Simulation summary

Crystal, System, Method, Remark, Work of separation at the weakest cut [J/m²]
bcc W(110)/N/bcc W(110) junction with 12.3 N atoms per nm², "stack order bottom → top, close-packed rows ∥", r²SCAN, this method missed its lab check; an idealized interface, 3.27